Computed values

formula  symmetry  case  lab value  functional  remark  result
2H-LiTaS2  P63/mmc  -1.5% uniaxial strain along [1-100]  -  PBEsol  -  average volume per atom 15.3 Å³/atom
Hf3Co2NiSi3  P3m1  -  -  LDA  doubtful: it includes the strain energy of another functional's geometry  enthalpy of formation -0.51 eV per atom
Na3CrH6  C2/m  -  -  TM  -  total magnetic moment per atom 0.30 μ_B/atom
antifluorite Mg2Ge  Fm-3m  on the lattice of Mg2Si  unstrained Mg2Ge (Fm-3m): Debye temperature 363 K  r²SCAN  -  polycrystalline Poisson's ratio ν (Hill average) 0.165; vL (polycrystal) 6.362 km s⁻¹; transverse sound velocity vt of the polycrystalline aggregate 4.031 km s⁻¹; θD from the mean sound velocity 477.6 K